{"compound": "CuIn2Ge2N5", "space_group": "Pmmm", "method": "DFT (r2SCAN)", "remark": "the magnetic order is undecided", "net moment [μB per atom]": 0.0}
{"compound": "triclinic CaZnUO5", "space_group": "P-1, No. 2", "method": "r²SCAN+rVV10", "energy of formation [eV per atom]": -3.0}
{"compound": "cubic Sc2Ni6Ga5", "space_group": "Pm-3, No. 200", "method": "DFT (r2SCAN)", "bulk modulus [GPa]": 151}
{"compound": "La2ZnRhSe6", "space_group": "P21/c", "method": "r²SCAN+rVV10", "volume [Å³ per atom]": 23}
{"compound": "MgHfSe3", "space_group": "R-3", "system": "(0001) surface", "method": "r²SCAN+rVV10", "surface energy [J/m²]": 0.2}
{"compound": "monoclinic BaMn3S4", "space_group": "P2_1/m, No. 11", "method": "DFT (r2SCAN)", "density [g/cm³]": 4.20, "energy above competing phases [meV/atom]": 117, "cohesive energy [eV/atom]": 4.29}
{"compound": "monoclinic BeSc2SiO6", "space_group": "P2_1/c, No. 14", "method": "DFT (r2SCAN)", "net moment [μB per atom]": 0.0}
{"compound": "monoclinic NbFe4Ru2Al5", "space_group": "P2/m, No. 10", "method": "DFT (r2SCAN)", "net moment [μB per atom]": 0.0}
{"compound": "orthorhombic ScSnSbS5", "space_group": "Pnma, No. 62", "method": "r²SCAN+rVV10", "volume [Å³ per atom]": 24}
{"compound": "monoclinic Mg2Cr2S5", "space_group": "C2/m, No. 12", "method": "r²SCAN+rVV10", "density [g/cm³]": 3.24, "energy above competing phases [meV/atom]": 28, "cohesive energy [eV/atom]": 4.27}
{"compound": "monoclinic WAs2", "space_group": "C2/m, No. 12", "method": "r²SCAN+rVV10", "net moment [μB per atom]": 0.0}
{"compound": "cubic BaGe2", "space_group": "P4_332, No. 212", "method": "DFT (r2SCAN)", "bulk modulus [GPa]": 47}
{"compound": "orthorhombic TiVN2", "space_group": "Pmmn, No. 59", "method": "r²SCAN+DMFT at 600 K", "magnetic ions' share of the states at the poorer edge of the gap by DMFT, taken as 0 if there is no gap or a wide band sets it [%]": 0.00}
{"compound": "tetragonal Ca3RuCu2", "space_group": "I4_1/amd, No. 141", "method": "DFT (r2SCAN)", "energy of formation [eV per atom]": 0.0}
{"compound": "CrHfNSe2", "space_group": "P21/m", "method": "r²SCAN+rVV10", "volume [Å³ per atom]": 17}
{"compound": "BaCrMoTe4", "space_group": "P1", "method": "DFT (r2SCAN)", "energy of formation [eV per atom]": -0.8}
{"compound": "Sr3SnS5", "space_group": "Pbcn", "system": "no spin", "method": "DFT (r2SCAN)", "energy of formation [eV per atom]": -1.8}
{"compound": "hexagonal HfZr4C4", "space_group": "P6_3/mmc, No. 194", "method": "DFT (r2SCAN)", "volume [Å³ per atom]": 14}
{"compound": "triclinic YTi15O24", "space_group": "P1, No. 1", "method": "r²SCAN+U", "energy of formation [eV per atom]": -3.2}
{"compound": "orthorhombic Sr2Zn2TiN4", "space_group": "Pbcn, No. 60", "method": "DFT (r2SCAN)", "density [g/cm³]": 5.33, "energy above competing phases [meV/atom]": 70, "cohesive energy [eV/atom]": 4.26}
{"compound": "orthorhombic FeS", "space_group": "Pnma, No. 62", "method": "r²SCAN+rVV10", "density [g/cm³]": 3.93, "cohesive energy [eV/atom]": 4.49, "states at Fermi level [per eV per atom]": 0.526, "measured": "FeS (NiAs type, P63/mmc): cohesive energy 4.14 eV per atom; FeS (troilite, P-62c): density 4.83 g/cm³ (298 K, X-ray cell volume)"}
{"compound": "orthorhombic BaSrZr2O6", "space_group": "Imm2, No. 44", "method": "AFQMC on cohesion (with the RPA's size correction)", "cohesive energy by AFQMC [eV per atom]": 6.87, "share of the cohesive energy that comes from correlation [%]": 32}
{"compound": "monoclinic K2Nb3SbO11", "space_group": "C2/c, No. 15", "method": "DFT (r2SCAN)", "density [g/cm³]": 5.17, "cohesive energy [eV/atom]": 5.79}
{"compound": "trigonal Ti4MoAl", "space_group": "P3m1, No. 156", "method": "DFT (PBEsol)", "volume [Å³ per atom]": 16}
{"compound": "monoclinic Mg5CrAs4", "space_group": "C2/m, No. 12", "method": "r²SCAN+rVV10", "energy of formation [eV per atom]": -0.6}
{"compound": "trigonal Na3Nb2Se6", "space_group": "P-31m, No. 162", "method": "r²SCAN+rVV10", "density [g/cm³]": 4.40, "energy above competing phases [meV/atom]": 93, "cohesive energy [eV/atom]": 4.04, "states at Fermi level [per eV per atom]": 0.54}
{"compound": "FeRhO2(SO4)", "space_group": "Pm", "method": "r²SCAN+U+rVV10", "density [g/cm³]": 4.93, "energy above competing phases [meV/atom]": 29, "states at Fermi level [per eV per atom]": 0.08}
{"compound": "triclinic SnS6", "space_group": "P-1, No. 2", "method": "r²SCAN+rVV10", "density [g/cm³]": 2.84, "energy above competing phases [meV/atom]": 23, "cohesive energy [eV/atom]": 3.33}
{"compound": "monoclinic Sm2Co2Si2B(001) slab", "space_group": "C2/m, No. 12", "system": "without spin polarization", "method": "DFT (r2SCAN)", "work function [eV]": 2.8}
{"compound": "Zr3Cd2B4", "space_group": "P-3m1", "method": "DFT (r2SCAN)", "energy of formation [eV per atom]": -0.7}
{"compound": "monoclinic Ba3FeTiN4", "space_group": "P2/c, No. 13", "method": "DFT (r2SCAN)", "calculated band gap [eV]": 0.8}
{"compound": "rhombohedral Li2Y2Ge2Mo9O24", "space_group": "R3m, No. 160", "method": "r²SCAN+rVV10", "shear modulus [GPa]": 47}